DFT results

According to DFT-HSE06, a N substitutional on C next to a Ti substitutional on Si in 4H-SiC in P6₃mc (4H polytype, charge 0, spin 1/2, on the hexagonal site of C and the quasi-cubic site of Si, about Cs symmetry, nucleus: C with 3 Si at 1.85 Å and 1 Ti at 2.13 Å, 2.13 Å from the atom with the most spin) has a smallest-magnitude principal value of the ¹³C hyperfine tensor of -14.0 MHz, an intermediate-magnitude principal value of the ¹³C hyperfine tensor of -15.0 MHz, a largest-magnitude principal value of the ¹³C hyperfine tensor of -17.1 MHz and a core-polarization correction to the ¹³C Fermi-contact hyperfine coupling of 1.30 MHz. At the DFT-HSE06 level, substitutional Mg next to substitutional Sn in diamond (C) (charge -1, spin 1/2, about C1 symmetry, nucleus: C with 4 C at 1.47 to 1.57 Å, 2.38 Å from the atom with the most spin) shows a smallest-magnitude principal value of the ¹³C hyperfine tensor of 15.8 MHz, an intermediate-magnitude principal value of the ¹³C hyperfine tensor of 16.3 MHz, a largest-magnitude principal value of the ¹³C hyperfine tensor of 20.0 MHz and a core-polarization correction to the ¹³C Fermi-contact hyperfine coupling of -0.77 MHz.